Calculated properties

A Zn atom (neighbours O at 1.92, 1.96, 1.98 and 2.04 Å; nearest metal Ga at 3.25 Å; 3.1 Å from the defect) at interstitial H (charge +1; as a hydroxyl; nearest metals Zn at 2.4 Å, In at 2.7 Å, In at 2.7 Å, In at 2.8 Å and Zn at 2.9 Å) in amorphous phase of In-Ga-Zn-O with 2:1:2 cation stoichiometry was studied in LAK on r²SCAN geometries (remark: such values missed their lab check; a learned potential made the glass), where its quadrupole coupling C_Q of ⁶⁷Zn equals -13.6 MHz and its field-gradient asymmetry η equals 0.18.
Within LAK on r²SCAN geometries, a Zn atom (bonded to 4 O and 1 H; to 5 O without the defect; 1.79 Å from the defect) at an O vacancy with one H 2.3 Å away (charge -1; as H on metal; the missing O was bonded to 2 In and 2 Zn; the metals nearest to the vacant site are Zn at 1.6 Å, In at 1.8 Å, Zn at 1.9 Å, In at 2.3 Å and Ga at 3.4 Å) in amorphous InGaZnO4 (cooled at 270 K/ps) (remark: such values missed their lab check; a learned potential made the glass; it may ionize in a larger cell; metals trap two of the electrons, and in HSE06 such forms are almost never as stable as charge +1) is found to have a quadrupole coupling C_Q of ⁶⁷Zn of -7.8 MHz.
Within LAK on r²SCAN geometries, a Zn atom (bonded to 4 O at 1.93 to 2.09 Å) (the lower in coupling of 2 such) in Ga-Zn-O in the amorphous phase (Ga:Zn at. ratio 1:2) (pristine, quenched model 7) (remark: such values missed their lab check; a learned potential made the glass) is found to have a quadrupole coupling C_Q of ⁶⁷Zn of -17.2 MHz.
Within DFT-r2SCAN, a Zn atom (bonded to 3 O; to 4 O without the defect; 2.66 Å from the defect) at an O vacancy (charge +2; the missing O was bonded to 4 Zn; nearest metals Zn at 2.3 Å, Zn at 2.5 Å, Zn at 2.7 Å, Zn at 2.7 Å and Ga at 3.3 Å) in Ga-Zn-O in the amorphous phase (Ga:Zn at. ratio 1:1) (remark: such values missed their lab check; a learned potential made the glass) is found to have a quadrupole coupling C_Q of ⁶⁷Zn of 43.6 MHz and a field-gradient asymmetry η of 0.70.
A Zn atom (bonded to 4 O and 1 H; to 5 O without the defect; 2.16 Å from the defect) at an O vacancy holding one H (charge +1; as H on metal; the missing O was bonded to 1 In and 3 Zn; nearest metals In at 1.8 Å, Zn at 2.1 Å, Zn at 2.2 Å, Zn at 2.2 Å and In at 3.3 Å) in amorphous In-Zn oxide (In:Zn = 1:3) was studied in HSE06 on r²SCAN geometries (remark: such values missed their lab check; a learned potential made the glass), where its quadrupole coupling C_Q of ⁶⁷Zn equals -18.8 MHz.
A Zn atom (neighbours O at 2.07, 2.10, 2.13 and 2.27 Å; H at 1.67 Å; nearest metal In at 2.80 Å; 1.67 Å from the defect) at an O vacancy with one H 4.2 Å away (charge -1; as H on metal; the missing O was bonded to 1 In and 3 Zn; the metals nearest to the vacant site are Ga at 1.5 Å, In at 1.8 Å, Zn at 2.5 Å, Zn at 2.6 Å and Zn at 3.3 Å) in amorphous phase of In-Ga-Zn-O with 1:1:4 cation stoichiometry was studied in HSE06 on r²SCAN geometries (remark: such values missed their lab check; a learned potential made the glass; metals trap two of the electrons, and in HSE06 such forms are almost never as stable as charge +1), where its quadrupole coupling C_Q of ⁶⁷Zn equals -17.7 MHz and its field-gradient asymmetry η equals 0.74.
A Zn atom (bonded to 5 O; 3.06 Å from the defect) at interstitial H (charge -1; as H on metal; nearest metals Zn at 1.6 Å, In at 2.2 Å, Zn at 2.4 Å, Zn at 3.1 Å and In at 3.3 Å) in amorphous In-Zn oxide (In:Zn = 1:2) was studied in HSE06 on r²SCAN geometries (remark: such values missed their lab check; a learned potential made the glass; usually not the lowest form at this charge), where its quadrupole coupling C_Q of ⁶⁷Zn equals 17.1 MHz.
Within DFT-r2SCAN, a Zn atom (bonded to 4 O; 3.92 Å from the defect) at an O vacancy (charge +2; the missing O was bonded to 1 In, 1 Ga and 1 Zn; nearest metals In at 2.2 Å, Ga at 2.3 Å, Zn at 2.4 Å, Zn at 3.2 Å and Zn at 3.3 Å) in amorphous phase of In-Ga-Zn-O with 1:1:2 cation stoichiometry (remark: such values missed their lab check; a learned potential made the glass) is found to have a quadrupole coupling C_Q of ⁶⁷Zn of 8.1 MHz and a field-gradient asymmetry η of 0.62.
A Zn atom (bonded to 4 O; 3.40 Å from the defect) at an O vacancy holding one H (charge +1; as H on metal; the missing O was bonded to 4 Zn; nearest metals Zn at 1.9 Å, Zn at 2.0 Å, Zn at 2.2 Å, Zn at 2.3 Å and Zn at 2.7 Å) in amorphous In-Zn oxide (In:Zn = 1:5) was studied in LAK on r²SCAN geometries (remark: such values missed their lab check; a learned potential made the glass; the sign means little, as η is near 1), where its quadrupole coupling C_Q of ⁶⁷Zn equals 22.1 MHz.
A Zn atom (bonded to 4 O; 3.07 Å from the defect) at interstitial H (charge +1; as a hydroxyl; nearest metals Ga at 2.3 Å, Ga at 2.5 Å, Zn at 2.6 Å, Ga at 2.6 Å and Zn at 3.1 Å) in Ga-Zn-O in the amorphous phase (Ga:Zn at. ratio 5:1) was studied in HSE06 on r²SCAN geometries (remark: such values missed their lab check; a learned potential made the glass), where its quadrupole coupling C_Q of ⁶⁷Zn equals -12.1 MHz.
A Zn atom (bonded to 4 O; 3.12 Å from the defect) at interstitial H (charge +1; as a hydroxyl; nearest metals In at 2.7 Å, In at 2.8 Å, Zn at 2.8 Å, Zn at 2.8 Å and Ga at 3.1 Å) in amorphous phase of In-Ga-Zn-O with 2:1:3 cation stoichiometry was studied in LAK on r²SCAN geometries (remark: such values missed their lab check; a learned potential made the glass; includes a lasting rearrangement of the glass; the sign means little, as η is near 1), where its quadrupole coupling C_Q of ⁶⁷Zn equals -22.2 MHz.
A Zn atom (bonded to 4 O; 3.10 Å from the defect) at an O vacancy (charge 0; the missing O was bonded to 2 Ga and 1 Zn; nearest metals Ga at 1.3 Å, Ga at 1.5 Å, Zn at 2.6 Å, Zn at 3.1 Å and Zn at 3.1 Å) in Ga-Zn-O in the amorphous phase (Ga:Zn at. ratio 1:5) was studied in DFT-r2SCAN (remark: such values missed their lab check; a learned potential made the glass), where its quadrupole coupling C_Q of ⁶⁷Zn equals 11.2 MHz and its field-gradient asymmetry η equals 0.11.
A Zn atom (bonded to 4 O; 2.80 Å from the defect) at an O vacancy holding two H (charge +2; as one H on metal and a hydroxyl; the missing O was bonded to 2 In and 1 Ga; nearest metals Ga at 1.7 Å, In at 2.3 Å, In at 2.9 Å, In at 3.3 Å and Zn at 3.4 Å) in amorphous phase of In-Ga-Zn-O with 3:1:1 cation stoichiometry was studied in HSE06 on r²SCAN geometries (remark: such values missed their lab check; a learned potential made the glass; includes a lasting rearrangement of the glass), where its quadrupole coupling C_Q of ⁶⁷Zn equals 15.2 MHz.
Within HSE06 on r²SCAN geometries, a Zn atom (bonded to 3 O and 1 H; to 4 O without the defect; 1.71 Å from the defect) at an O vacancy holding one H (charge +1; as H on metal; the missing O was bonded to 2 Ga and 1 Zn; nearest metals Ga at 1.7 Å, Zn at 1.8 Å, Ga at 3.0 Å, Zn at 3.3 Å and Ga at 3.5 Å) in Ga-Zn-O in the amorphous phase (Ga:Zn at. ratio 2:1) (remark: such values missed their lab check; a learned potential made the glass) is found to have a quadrupole coupling C_Q of ⁶⁷Zn of 14.1 MHz.
Within HSE06 on r²SCAN geometries, a Zn atom (bonded to 4 O; 2.89 Å from the defect) at interstitial H (charge -1; as H on metal; nearest metals In at 1.8 Å, In at 1.9 Å, Zn at 2.9 Å, Zn at 3.0 Å and Zn at 3.2 Å) in In-Zn-O in the amorphous phase (In:Zn at. ratio 1:1) (remark: such values missed their lab check; a learned potential made the glass; usually not the lowest form at this charge) is found to have a quadrupole coupling C_Q of ⁶⁷Zn of 24.9 MHz.
Within LAK on r²SCAN geometries, a Zn atom (bonded to 5 O; 3.80 Å from the defect) at interstitial H (charge +1; as a hydroxyl; nearest metals Zn at 2.5 Å, Ga at 2.5 Å, Ga at 2.6 Å, Zn at 2.6 Å and Ga at 2.7 Å) in amorphous In-Ga-Zn oxide (In:Ga:Zn = 1:4:1) (remark: such values missed their lab check; a learned potential made the glass; the sign means little, as η is near 1) is found to have a quadrupole coupling C_Q of ⁶⁷Zn of 10.8 MHz.
Within HSE06 on r²SCAN geometries, a Zn atom (bonded to 4 O; 2.81 Å from the defect) at an O vacancy holding two H (charge 0; as two H on metals; the missing O was bonded to 1 Ga and 3 Zn; nearest metals Ga at 1.6 Å, Zn at 2.1 Å, Zn at 2.2 Å, Zn at 2.7 Å and Zn at 3.4 Å) in amorphous phase of In-Ga-Zn-O with 1:3:6 cation stoichiometry (remark: such values missed their lab check; a learned potential made the glass) is found to have a quadrupole coupling C_Q of ⁶⁷Zn of 10.9 MHz.
Within LAK on r²SCAN geometries, a Zn atom (bonded to 4 O; 2.92 Å from the defect) at an O vacancy holding one H (charge -1; as H on metal; the missing O was bonded to 1 In, 1 Ga and 1 Zn; nearest metals Ga at 1.6 Å, Zn at 1.7 Å, In at 2.5 Å, Zn at 3.2 Å and Ga at 3.2 Å) in amorphous In-Ga-Zn oxide (In:Ga:Zn = 1:2:1) (remark: such values missed their lab check; a learned potential made the glass; metals trap two of the electrons, and in HSE06 such forms are almost never as stable as charge +1) is found to have a quadrupole coupling C_Q of ⁶⁷Zn of -22.7 MHz.
A Zn atom (bonded to 5 O at 2.01 to 2.23 Å) in amorphous phase of In-Ga-Zn-O with 5:1:6 cation stoichiometry (pristine, quenched model 5) was studied in r²SCAN with semicore states (remark: such values missed their lab check; a learned potential made the glass), where its quadrupole coupling C_Q of ⁶⁷Zn equals 14.5 MHz.
A Zn atom (bonded to 5 O; 3.20 Å from the defect) at interstitial H (charge -1; as a hydroxyl; nearest metals In at 2.5 Å, Zn at 2.5 Å, In at 2.6 Å, In at 2.7 Å and In at 3.0 Å) in In-Zn-O in the amorphous phase (In:Zn at. ratio 2:1) was studied in LAK on r²SCAN geometries (remark: such values missed their lab check; a learned potential made the glass; it may ionize in a larger cell; metals trap two of the electrons, and in HSE06 such forms are almost never as stable as charge +1), where its quadrupole coupling C_Q of ⁶⁷Zn equals -21.5 MHz.
Within HSE06 on r²SCAN geometries, a Zn atom (bonded to 5 O; 2.60 Å from the defect) at interstitial H (charge -1; as a hydroxyl; nearest metals In at 2.5 Å, In at 2.6 Å, Zn at 2.6 Å, Zn at 2.7 Å and Zn at 2.7 Å) in amorphous phase of In-Ga-Zn-O with 3:1:2 cation stoichiometry (remark: such values missed their lab check; a learned potential made the glass; metals trap two of the electrons, and in HSE06 such forms are almost never as stable as charge +1; includes a lasting rearrangement of the glass) is found to have a quadrupole coupling C_Q of ⁶⁷Zn of -12.8 MHz.